Crystal	System	Functional	Remark	Result
vacuum-separated HfO2 (001) slab containing 6 cation planes and constructed from the tetragonal structure (space group P42/nmc)	top and bottom surfaces each with 3 H2O added per 25 Å², Miller indices of the 3.6 × 3.6 × 5.2 Å cell	r2SCAN+rVV10	not checked against measurements; the film left that phase as it relaxed, and what it became depends on the search; some molecules are loosely bound and turn easily; sensitive to the arrangement of H	cation Bader charge averaged over cation layer 1 (layer 1 at the face with the higher vacuum level) 2.67 e; cation Bader charge averaged over cation layer 2 (layer 1 at the face with the higher vacuum level) 2.65 e; cation Bader charge averaged over cation layer 3 (layer 1 at the face with the higher vacuum level) 2.65 e; cation Bader charge averaged over cation layer 4 (layer 1 at the face with the higher vacuum level) 2.65 e; cation Bader charge averaged over cation layer 5 (layer 1 at the face with the higher vacuum level) 2.65 e; cation Bader charge averaged over cation layer 6 (layer 1 at the face with the higher vacuum level) 2.67 e
vacuum-separated ZrO2 (112) slab containing 8 cation planes and constructed from the tetragonal structure (space group P42/nmc)	top and bottom surfaces each with 5 H2O added per 37 Å², Miller indices of the 3.6 × 3.6 × 5.2 Å cell	r2SCAN+rVV10	not checked against measurements; it may have no barrier to the lower form; only metastable	cation Bader charge averaged over cation layer 1 on both sides (layer 1 = outermost) 2.71 e; cation Bader charge averaged over cation layer 2 on both sides (layer 1 = outermost) 2.68 e; cation Bader charge averaged over cation layer 3 on both sides (layer 1 = outermost) 2.68 e; cation Bader charge averaged over cation layer 4 on both sides (layer 1 = outermost) 2.68 e
a free-standing (101) film of 8 cation layers cut from polar orthorhombic (Pca21) Hf0.5Zr0.5O2	polar axis c, Hf and Zr in alternate planes, with 1 × (O replaced by NH) on each face per 37 Å² cell	r2SCAN+rVV10	not checked against measurements	mean Bader charge of the cations in cation layer 1 from the face the polarization points toward 2.54 e; mean Bader charge of the cations in cation layer 2 from the face the polarization points toward 2.63 e; mean Bader charge of the cations in cation layer 3 from the face the polarization points toward 2.67 e; mean Bader charge of the cations in cation layer 4 from the face the polarization points toward 2.67 e; mean Bader charge of the cations in cation layer 5 from the face the polarization points toward 2.67 e; mean Bader charge of the cations in cation layer 6 from the face the polarization points toward 2.65 e